Simulation summary

According to r²SCAN, a (1 1 0)-oriented surface of Pt7Si3 (Im-3m) (different surface termination) (remark: perhaps lowered by a distortion) has a surface energy σ of 1.14 J m-2.
According to r²SCAN, Ca(PF6)2 (R-3) has a D_calc of 2.74 g/cm3, a ΔE vs. competing phases of 10 meV per atom and an E_coh of 4.38 eV per atom.
According to r²SCAN, YPdAl2 (Cmcm) has a calculated Eg of 0.00 eV.
According to r²SCAN, BaLa4Cu5O15 (P4/m) has a D_calc of 7.23 g/cm3, a ΔE vs. competing phases of 20 meV per atom, an E_coh of 5.32 eV per atom and a N(EF) of 0.21 per eV per atom.
At the PBE (216 sites) level, the NV⁻ centre (cap: Sn + 2 Ge) in (+0.8, −0.4, +1)%-strained 3C-SiC shows a zero-field splitting D of 877.5 MHz and a transverse ZFS E of 77.3 MHz.
At the HSE level, BaMg2Al2N4 (Cm) shows a calculated Eg of 3.34 eV.
According to r²SCAN+rVV10, Ra3BiBO3 (P6_3/mmc) has a D_calc of 7.31 g/cm3 and an E_coh of 5.21 eV per atom.
According to r²SCAN+rVV10, CaRu2As2 (I4/mmm) has a volume of 17.9 Å3/atom.